Calculated properties

Q: What does HSE06-D3(BJ)//r²SCAN+rVV10 give for the etch step (*O)2SiF2 + HF(g) + H2O(g) → (*O)SiF3 + *OH + H2O(g) (HF breaking the Si-O back bond, with H2O as the proton's relay; once the site has reacted with 1 HF) on alpha-cristobalite SiO2 (101) surface bearing 4.9 F per square nanometre (1.63 nm² cell) (remark: r2SCAN+rVV10 missed its lab check on barriers)?
A: The activation barrier (from the adsorbed state) is 0.75 eV, the transition-state energy (relative to the separated reactants) is -0.05 eV and the reverse barrier (from the adsorbed products) is 0.53 eV.

Q: What does HSE06-D3(BJ)//r²SCAN+rVV10 give for the reaction SiH3CH3(g) → SiH3* + CH3* (dissociative adsorption; SiH3 goes to the Ge atom and CH3 to the Si atom) at neighbouring atoms of two dimers in one row (bare Si and bare Ge) on otherwise H-covered Si(001)-2×1 (2.36 nm² cell) (remark: r2SCAN+rVV10 missed its lab check on barriers)?
A: The activation barrier (from the adsorbed state) is 1.09 eV, the transition-state energy (relative to the separated reactants) is 0.46 eV and the reverse barrier is 2.95 eV.

Task: estimate the rev-vdW-DF2//r²SCAN+rVV10 result for the reaction O-H* + HfCl4 → O-HfCl3* + HCl on β-Si3N4(0001) with 6.0 OH and 6.0 NH per nm² (1.50 nm² cell) (remark: r2SCAN+rVV10 missed its lab check on barriers; a lower path may exist; includes a surface proton's move; the slab has a lower form).
Answer: activation barrier (from the adsorbed state) 1.55 eV

Task: estimate the ωB97M-V//r²SCAN+rVV10 result for the reaction GeH2(g) + H* → GeH3* (insertion in a surface bond) at a surface Si atom at a step's edge on hydrogen-passivated silicon (001) 2×1 surface having SB steps without rebonded edge atoms (4.73 nm² cell) (remark: not checked against measurements).
Answer: activation barrier (from the adsorbed state) 0.35 eV, transition-state energy (relative to the separated reactants) -0.41 eV and reverse barrier 1.48 eV

Task: estimate the rev-vdW-DF2//r²SCAN+rVV10 result for the reaction Cl* + H* → HCl(g) (recombinative desorption) at the two atoms of one dimer (Si-Cl and Si-H) on otherwise clean Si(001)-2×1, with one Sn atom just under the site (2.36 nm² cell) (remark: r2SCAN+rVV10 missed its lab check on barriers; the saddle may be that of another motion).
Answer: activation barrier 2.35 eV, reverse barrier (from the adsorbed products) 0.01 eV and overall barrier (largest rise from any state to a later one, desorption included) 2.59 eV

Task: estimate the ωB97M-V//r²SCAN+rVV10 result for the reaction triazole* → triazole at a full inhibitor layer of 1,2,4-triazole (bound by triazole + OH* → C2H2N3* + H2O; 2.7 per nm²) on amorphous Al2O3 with 7.2 OH/nm² (1.11 nm² cell) (remark: r2SCAN+rVV10 missed its lab check on layers' densities and losses; one patch of a glass that a learned potential made; the saddle may be that of another motion; the slab has a lower form).
Answer: activation barrier 0.81 eV

Task: estimate the RPBE//r²SCAN+rVV10 result for the etch step CH3Cl(g) → CH3 (on 3 Nb) + Cl (on 3 Nb) (CH3Cl breaking its C-Cl bond) on bare Nb(110) surface (1.23 nm² cell) (remark: not checked against measurements; a structure isn't fully relaxed).
Answer: activation barrier (from the adsorbed state) 0.11 eV, transition-state energy (relative to the separated reactants) 0.03 eV and reverse barrier 2.80 eV

Task: estimate the HSE06-D3(BJ)//r²SCAN+rVV10 result for the reaction HCl(g) → Cl* + H* (dissociative adsorption) at the two atoms of one dimer (bare As and bare As) on adsorbate-free GaAs(001)-β2(2×4) (the dimer is a top one, 2.55 nm² cell) (remark: r2SCAN+rVV10 missed its lab check on barriers; the saddle may be that of another motion).
Answer: activation barrier (from an intermediate) 2.11 eV, transition-state energy (relative to the separated reactants) 0.62 eV and reverse barrier (from an intermediate) 1.34 eV

Task: estimate the RPBE//r²SCAN+rVV10 result for the reaction GeH3* → GeH* + H2(g) (elimination from an adsorbed fragment; the group's H leaves with one of its own H atoms) at two bonded surface atoms (Ge-GeH3 and Ge-H) on otherwise H-covered Ge(110) (1.36 nm² cell) (remark: not checked against measurements; a higher saddle may lie on the way; a lower path may exist; the saddle covers only part of the step; the surface rearranged as it relaxed).
Answer: activation barrier 1.60 eV and reverse barrier (from the adsorbed products) 0.41 eV